{"compound": "Y₃Pt₄Si₆ (yttrium platinum silicide)", "space_group": "P2₁/m", "method": "r²SCAN", "D(EF) [per eV per atom]": 0.33}
{"compound": "ScPd6In", "space_group": "P4/mmm", "method": "r²SCAN", "D(EF) [per eV per atom]": 0.68}
{"compound": "Ca-Mg-Cu compound CaMg₂Cu", "space_group": "Cmcm", "method": "r²SCAN", "D(EF) [per eV per atom]": 0.48}
{"compound": "Ag4Au7Ga", "space_group": "P-1", "method": "r²SCAN", "D(EF) [per eV per atom]": 0.24}
{"compound": "Hf₂Zr₂C₃ (hafnium zirconium carbide)", "space_group": "C2/m", "method": "r²SCAN", "D(EF) [per eV per atom]": 0.32}
{"compound": "Hf-W-Al compound Hf₂WAl", "space_group": "P4/mmm", "method": "r²SCAN", "D(EF) [per eV per atom]": 0.47}
{"compound": "VRuB₂ (vanadium ruthenium boride)", "space_group": "Pmc2₁", "method": "r²SCAN", "D(EF) [per eV per atom]": 0.67}
{"compound": "Ca-Rh-Bi compound Ca₃Rh₂Bi₃", "space_group": "Cmcm", "method": "r2SCAN+rVV10", "D(EF) [per eV per atom]": 0.46}